DFT results

formula, symmetry, functional, remark, highest phonon wavenumber at q = 0 (without LO–TO splitting) [cm⁻¹]
Co7Ga3, "C2/m, #12", DFT (PBEsol), without LO-TO splitting, 288
BaZn2Bi2, "P-3m1, #164", DFT (PBEsol), without LO-TO splitting, 145
FeCo3N, "Pm-3m, #221", DFT (PBEsol), without LO-TO splitting, 673
MnCu4Hg5, "P4/mmm, #123", PET-OMat-S (machine-learned potential), without LO-TO splitting, 161